According to DFT (r2SCAN), a Nb atom occupying an Os lattice site (Nb_Os) in marcasite-type OsSb2 (1-in-8 replacement) has a net spin magnetisation per cell of 1 μB and a largest local magnetic moment (spin contribution) of 0.585 μB. At the DFT-PBE level, the (110) surface of zinc-blende BP (F-43m) (9.6 Å film) shows an ionization energy of 5.58 eV.